DFT results

Formula	System	Functional	Result
otherwise H-terminated Ge(110)	reaction GeCl3* + H* → GeCl2* + HCl(g) (elimination from an adsorbed fragment; the group's Cl leaves with the other site's H) at two bonded surface atoms (Ge-GeCl3 and Ge-H), 1.36 nm² cell	r2SCAN+rVV10	ZPE correction to the barrier -0.05 eV; difference in zero-point energy between the separated products and the reactant state (products minus reactant) -0.07 eV
α-cristobalite SiO2(101) with 4.9 single silanols per nm²	reaction O-GaMe2* + AcOH → O-GaMe(OAc)* + CH4 (co-reactant's ligand exchange; following O-H* + GaMe3 → O-GaMe2* + CH4; the grafted Ga is bonded to one O and one OH of the surface), 1.63 nm² cell	r2SCAN+rVV10	zero-point energy correction to the activation barrier from the adsorbed state -0.10 eV; ZPE correction to the TS energy (relative to separated reactants) -0.08 eV; reaction zero-point energy change ΔZPE (infinitely separated reactants to infinitely separated products) -0.04 eV